Calculated properties

Crystal	Symmetry	System	Method	Remark	Result
ZnGa2S4 (zinc thiogallate)	P-42m, no. 111	-	PBEsol	doubtful	mean distance to the nearest neighbour 2.294 Å; shortest distance from Ga to another atom 2.290 Å
CuTaRuCo5	Pmm2	on the lattice of TiTaRuCo5	PBEsol	-	mean distance to the nearest neighbour 2.497 Å; mean distance from the Cu site to its 12 nearest neighbours 2.516 Å
MgNi2AgGe2	Pmn21, no. 31	+1.12% shear deformation between [100] and [010]	PBE	-	mean distance to the nearest neighbour 2.514 Å; shortest distance from Ag to its first shell of neighbours 2.766 Å; longest distance from Ag to its first shell of neighbours 3.526 Å
moganite (silica)	-	+2% [001] uniaxial strain, lateral dimensions fixed	r2SCAN	-	mean distance to the nearest neighbour 1.612 Å; shortest distance from Si to its first shell of neighbours 1.611 Å; longest distance from Si to its first shell of neighbours 1.622 Å
stannite-type CZTS	-	+1.5% [001] uniaxial strain, lateral dimensions fixed	PBE	-	mean distance to the nearest neighbour 2.356 Å; shortest distance from Zn to its first shell of neighbours 2.388 Å; longest distance from Zn to its first shell of neighbours 2.388 Å
Co2AlCu	P-6m2, no. 187	lattice parameters set to Co2NiCu values	PBE	-	mean distance to the nearest neighbour 2.483 Å; mean distance from the Al site to its 12 nearest neighbours 2.488 Å
WC (tungsten carbide)	P63mc, no. 186	lattice parameters set to WN values	r2SCAN	-	mean distance to the nearest neighbour 2.009 Å; mean distance from the C site to its 4 nearest neighbours 2.054 Å
Ga2AlP2As	P3m1, no. 156	+2% [1-100] uniaxial strain, lateral dimensions fixed	PBEsol	-	mean distance to the nearest neighbour 2.382 Å; shortest distance from Ga to its first shell of neighbours 2.364 Å; longest distance from Ga to its first shell of neighbours 2.458 Å
Mo5Se6Te4	P3m1	on the lattice of Hf5Se6Te4	rev-vdW-DF2	-	mean distance to the nearest neighbour 2.682 Å; mean distance from the Mo site to its 6 nearest neighbours 2.696 Å
CdScGaC2	P-4m2, no. 115	lattice parameters set to MgScGaC2 values	PBEsol	-	mean distance to the nearest neighbour 2.268 Å; mean distance from the Cd site to its 4 nearest neighbours 2.278 Å
PdPtAsI	-	atomically thin sheet, +2% equibiaxial in-plane strain	PBEsol	-	mean distance to the nearest neighbour 2.563 Å; height between the outermost atoms 3.439 Å; shortest distance from As to its first shell of neighbours 2.405 Å; longest distance from As to its first shell of neighbours 2.405 Å
SnGeSiN4	Pm, no. 6	+1% [100] uniaxial strain, lateral dimensions fixed	PBEsol	-	mean distance to the nearest neighbour 1.831 Å; shortest distance from Ge to its first shell of neighbours 1.811 Å; longest distance from Ge to its first shell of neighbours 1.890 Å
TiGe2N4	R3m	on the lattice of SnGe2N4	PBE	-	mean distance to the nearest neighbour 1.990 Å; mean distance from the Ti site to its first shell of neighbours 2.054 Å
Fe2Co3Pd3	P-4m2, no. 115	lattice parameters set to Fe2Co3Ni3 values	PBE	-	mean distance to the nearest neighbour 2.458 Å; mean distance from the Pd site to its 12 nearest neighbours 2.514 Å
ZrSiTe (zirconium silicon telluride)	P4/nmm, no. 129	lattice parameters set to ZrGeTe values	PBE+D3(BJ)	-	mean distance to the nearest neighbour 2.835 Å; mean distance from the Si site to its 8 nearest neighbours 2.777 Å
PbSnI6	R3, no. 146	+0.75% shear deformation between [1-100] and [0001]	PBE+D3(BJ)	-	mean distance to the nearest neighbour 2.946 Å; shortest distance from Sn to its first shell of neighbours 2.904 Å; longest distance from Sn to its first shell of neighbours 2.920 Å